Calculated properties

Tl2ZrBr6, (001) film, about 12 Å thick (on the ordered crystal's own axes), with I for the outermost Br / GW (G0W0 from PBE) / calculated electronic band gap: 4.40 eV
Mn3Sb, (111) film, about 9 Å thick, with Rh for the outermost Mn / r²SCAN / electronic DOS in a window of about ±0.2 eV centered on the Fermi energy: 0.810 states/eV per atom / spin polarisation in the vicinity of the Fermi level: 37.00 % / largest atomic spin magnetic moment: 3.181 μB
AuSb$_{3}$Sn$_{4}$ in Pmn2$_{1}$, (010) facet, thickness t = 8.0 Å / PBEsol / CBM depth below vacuum: 4.36 eV
TaTiRh2Cu8 in P-4m2 / PBEsol / V/N: 12.4 Å3/atom
F$_{2}$NbS$_{2}$ in P-1, 2D form, 2-layer / r2SCAN+D3(BJ)-ATM+SOC / calculated direct band gap: 1.913 eV
Ge$_{2}$HfMoZr in Cmmm / r²SCAN / V/N: 17.6 Å3/atom
Se$_{4}$V$_{3}$ in C2/m, (110) facet, thickness t = 9.6 Å / r²SCAN (remark: not the ground state) / electronic DOS in a window of about ±0.2 eV centered on the Fermi energy: 0.378 states/eV per atom / spin polarisation in the vicinity of the Fermi level: 100 % / largest atomic spin magnetic moment: 2.391 μB
Al8PNAs2Bi2Sb2 in Pm / r²SCAN (remark: doubtful: the gap is so narrow that the bands may be crossed or inverted) / calculated electronic band gap: 0.14 eV
SnTa$_{5}$ in Cmmm, (010) facet, thickness t = 13.7 Å / PET-OMat-S (machine-learned potential) / surface formation energy: 2.81 J/m^2
Co$_{2}$GaGe$_{2}$ in P-3m1, (0001) facet, thickness t = 14.1 Å / LDA / electronic DOS in a window of about ±0.2 eV centered on the Fermi energy: 0.410 states/eV per atom
tricalcium divanadate in C2/m, Sn substituting for vanadium (Sn$_\text{V}$), substitution level 1/8 / HSE06 (remark: doubtful: two programs disagree under PBEsol) / substitutional energy: 7.23 eV
FeRhCoGa in F-43m, (110) surface, 4.1 Å film / PBEsol / electronic DOS in a window of about ±0.2 eV centered on the Fermi energy: 0.846 states/eV per atom / largest atomic spin magnetic moment: 2.956 μB
F$_{2}$NiS$_{5}$Se in P1 / BEEF-vdW (remark: doubtful) / reciprocal of the direction-averaged inverse hole effective mass: 1.365 m_0
Al$_{4}$GaN$_{5}$ in I-4, (100) facet, thickness t = 13.9 Å / LAK (remark: doubtful: it includes the strain energy of another functional's geometry) / surface formation energy: 4.34 J/m^2
Ta2W in P-3m1, (10-10) surface, 7.9 Å film / optB88-vdW / workfunction: 4.16 eV
As$_{7}$GaIn$_{7}$Sb in Cm, Cd substituting for In (CdIn) (site 1 of 5), substitution level 1/14 / PBEsol / substitutional energy: 0.63 eV
N$_{5}$Nb$_{4}$ in I4/m, In substituting for Nb (InNb), substitution level 1/16 / PET-OMAD-S (machine-learned potential) / substitutional energy: 4.53 eV
Ge$_{5}$SeSnTe$_{5}$ in P1, Ga substituting for Ge (GaGe) (site 4 of 5), substitution level 1/10 / PBEsol / substitutional energy: -0.18 eV
Fe$_{2}$Mn$_{5}$Ni$_{3}$ in Cmmm, (110) facet, thickness t = 6.9 Å / r²SCAN (remark: doubtful: this method may have relaxed the cell to another structure than the given one) / workfunction: 4.06 eV
CrMo$_{2}$W in P4mm / HSE06 / electronic DOS in a window of about ±0.4 eV centered on the Fermi energy: 0.386 states/eV per atom
BGa$_{2}$Mg$_{3}$Ru$_{3}$ in P31m, Pb substituting for Mg (PbMg), substitution level 1/9 / HSE06 / electronic DOS in a window of about ±0.4 eV centered on the Fermi energy: 0.206 states/eV per atom
Cu$_{2}$Se$_{3}$Si in Imm2, (010) facet, thickness t = 11.5 Å / HISS (remark: doubtful: it includes the strain energy of another functional's geometry) / surface formation energy: 0.25 J/m^2
CGa$_{2}$Nb$_{3}$ in P4$_{1}$32, (001) facet, thickness t = 3.5 Å / PET-OMAD-S (machine-learned potential) / surface formation energy: 2.56 J/m^2
Sb$_{2}$SeTeTi$_{2}$ in Imm2 / PBEsol / V/N: 21.4 Å3/atom